Simulation summary

When AgRh2F11 (space group I4/mcm, tetragonal) is calculated with r2SCAN, the formation energy is -1.5 eV/atom.

We ran r2SCAN on WO2(SeO3) (space group Cc, monoclinic) and found that its formation energy is -1.6 eV/atom.